| compound | space group | case | theory | result |
|---|---|---|---|---|
| ZrNiGe(001) surface | No. 62 | slab thickness = 3.6 Å | DFT-PBEsol | density of states within about 0.2 eV of the Fermi level 0.998 states/eV per atom |
| ScRh₄Ga₃ | No. 47 | neutral Sc on the Rh site (next to 6 Ga, 6 Rh and 2 Sc), supercell size: 32 atoms | DFT-r2SCAN | mean outward shift of the defect site's first shell of neighbours 0.044 Å; largest shift of a host atom 0.189 Å |